Computed values

Compound & Space group & System & Method & Remark & Result \\
\hline
AgTeSe$_2$ & I4/mmm & - & DFT-r2SCAN & doubtful: it includes the strain energy of another functional's geometry & energy of mixing from AgTe3 and AgSe3 in the Im-3m structure -21.98 meV/atom \\
Ti$_6$BSi$_2$ & P$\bar{6}$2m & neutral $\mathrm{B_{Si}}$, 27-atom host supercell & DFT (LDA) & - & density of states within about 0.4 eV of the Fermi level 0.809 states/eV per atom \\
Pt2S3Te & - & sheet & DFT (LDA) & doubtful & electron affinity 5.06 eV \\
NbWSe$_3$Te & P3m1 & neutral $\mathrm{Vac_{Se}}$ (site 1 of 3), 24-atom host supercell & rev-vdW-DF2 & - & mean outward shift of the defect site's first shell of neighbours 0.187 Å; largest shift of a host atom 0.402 Å \\
InGaPSb & P3m1 & (11-20) surface, 6.3 Å film & DFT-PBEsol & - & ionization potential 5.10 eV \\
SrCaZrTiO$_6$ & I$\bar{4}$ & - & DFT-r2SCAN & doubtful: it includes the strain energy of another functional's geometry & energy of mixing from Sr2ZrTiO6 and Ca2ZrTiO6 in the I4/m structure 3.061 meV/atom \\
L12 NbZn3 & Pm-3m & Al substituting for Zn, 1 in 24 & DFT-r2SCAN & doubtful: it includes the strain energy of another functional's geometry & substitution energy -0.74 eV \\
Mn$_3$P$_2$ (manganese(II) phosphide) & C2/m & neutral $\mathrm{Vac_{Mn}}$ (11-fold site), P-rich limit, 30-atom supercell & PET-OMat-S (machine-learned potential) & - & formation energy 0.31 eV \\
Mo$_2$AsP & Pmc2$_1$ & (010)-oriented surface, film thickness 12.8 Å & DFT (LDA) & - & density of states within about 0.2 eV of the Fermi level 0.614 states/eV per atom \\
Ta$_2$WSi$_6$ (tantalum tungsten silicide) & - & slab cut parallel to the (001) plane, thickness ≈ 13 Å, indexed as {0001} in the underlying hexagonal cell, V substituted for the outermost Ta & revPBE & - & magnetic moment 0.12 μB/atom \\
W$_2$MoS$_5$Se & - & neutral $\mathrm{Vac_{W}}$ (next to 5 S and 1 Se) in a sheet, 27 atoms per supercell, pure elements as reference & revPBE & doubtful: it includes the strain energy of another functional's geometry & formation energy 6.14 eV \\
Hg$_2$ZnSSe$_2$ & Cm & (010)-oriented surface, film thickness 8.5 Å & DFT-PBE & - & electron affinity 4.66 eV \\
cinnabar mercury telluride & - & (10$\bar{1}$0)-oriented surface, film thickness 9.6 Å & DFT-PBE & - & mean distance to the nearest neighbour 2.734 Å; distance between the film's outermost nuclei 9.105 Å; shortest distance between two atoms 2.686 Å \\
Ir-Sn compound IrSn$_2$ & Fm$\bar{3}$m & $\mathrm{Al_{Sn}}$, sublattice concentration 1/16 & optB88-vdW & - & density of states within about 0.4 eV of the Fermi level 0.452 states/eV per atom \\
rutile-type calcium bromide & P4$_2$/mnm & (001)-oriented surface, film thickness 6.6 Å & DFT-PBEsol & - & electron affinity 1.58 eV \\
W4Se7Te & Cm & neutral Se-on-W antisite (site 4 of 4), 24-atom cell & PBE+D3(BJ) & - & mean outward shift of the defect site's first shell of neighbours 0.189 Å; largest shift of a host atom 0.570 Å \\